DFT results

GGA-PBEsol gives GaBiN2 in P3m1 a cell volume per atom of 15.7 A^3/atom.

LDA gives PbTl2Se3 in C2/m (remark: doubtful: it includes the strain energy of another functional's geometry) an enthalpy of formation of -0.33 eV/atom.